At the TASK level, a V_Ru^0 center (14-fold site) in Ru6GeSi5 (Pmmm, No. 47) (24-site supercell) shows a density of states within about 0.4 eV of the Fermi level of 0.246 states/eV per atom.
According to DFT (PBEsol), a V_Ge^0 center in manganese germanide (Mn3Ge) (I4/mmm, No. 139) (32-site supercell) has a density of states within about 0.4 eV of the Fermi level of 0.838 states/eV per atom, a spin polarisation near the Fermi level of -38.91 %, a net spin moment of the cell of 10.37 μB and a largest spin moment on one atom of 2.722 μB.
According to DFT (LDA), a Nb_Ta center (site 1 of 2) in tantalum aluminum boride (Ta4AlB10) (P6/mmm, No. 191) (dopant: Nb, 25%) has a density of states within about 0.4 eV of the Fermi level of 0.261 states/eV per atom.
At the r2SCAN-L level, a V_Te^0 center (site 1 of 5) in zirconium palladium telluride (Zr2Pd3Te10) (P-1, No. 2) (30-site supercell) (remark: doubtful: the average over energy may be far from the value at the Fermi level itself, and can even change the other way) shows a density of states within about 0.4 eV of the Fermi level of 0.476 states/eV per atom.
According to hybrid DFT (HSE06), Hf substituting for Nb (next to 13 Nb and 1 Pd) in Nb2Pd (P4/nmm) (1 in 16) has a density of states within about 0.4 eV of the Fermi level of 0.674 states/eV per atom.
According to DFT (r2SCAN), a V_Nb^0 center (site 1 of 5) in intermetallic Nb14MoIn (P4/mmm, No. 123) (32-site supercell) has a density of states within about 0.4 eV of the Fermi level of 1.067 states/eV per atom.
According to hybrid DFT (HSE06), cerium nickel boride (CeNiB4) (I4/mmm, No. 139) has a density of states within about 0.4 eV of the Fermi level of 0.422 states/eV per atom.
According to OFR2, intermetallic MnFe6Pt3Ni4 (P4mm, No. 99) has a density of states within about 0.4 eV of the Fermi level of 0.736 states/eV per atom, a spin polarisation near the Fermi level of -44.95 % and a largest spin moment on one atom of 3.469 μB.
At the hybrid DFT (HSE06) level, a Sn_Ir center in calcium iridium copper nitride (Ca2IrCuN) (P4/mmm, No. 123) (1 out of 6) shows a density of states within about 0.4 eV of the Fermi level of 0.271 states/eV per atom.
According to DFT (r2SCAN), Sb substituting for Cr in Ta2Cr (I4/mmm) (1 in 9) has a density of states within about 0.4 eV of the Fermi level of 0.835 states/eV per atom.
At the r2SCAN+SOC level, intermetallic Ir7Ga (Fm-3m, No. 225) shows a density of states within about 0.4 eV of the Fermi level of 0.802 states/eV per atom.
At the HISS level, Hg substituting for In in Bi2Te3-type In2Te3 (R-3m) (1 in 14) shows a density of states within about 0.4 eV of the Fermi level of 0.248 states/eV per atom.
At the DFT (r2SCAN) level, intermetallic La4RuCuAu2 (Pmm2, No. 25) shows a density of states within about 0.4 eV of the Fermi level of 0.755 states/eV per atom, a shear modulus (Hill average) of 17.70 GPa, a Young's modulus (Hill average) of 48.63 GPa, an energy of mixing from La4RuCu3 and La4RuAu3 in the Pmm2 structure of 2.901 meV/atom, a Poisson's ratio (Hill average) of 0.373 and a longitudinal speed of sound in a polycrystal of 3.151 km/s.
At the hybrid DFT (HSE06) level, a Sb_P center (6-fold site) in alpha-WP2 (1 out of 24) shows a density of states within about 0.4 eV of the Fermi level of 0.215 states/eV per atom.
At the MS-B86bl level, Co substituting for Ir in MgNbIrNi (F-43m) (1 in 8) shows a density of states within about 0.4 eV of the Fermi level of 0.843 states/eV per atom.
According to optPBE-vdW, C15 V2Ta (Fd-3m, No. 227) has a density of states within about 0.4 eV of the Fermi level of 1.391 states/eV per atom.